Q: What does r2SCAN give for Li2CuBi (F-43m)?
A: The V/N is 17.0 Å^3/atom.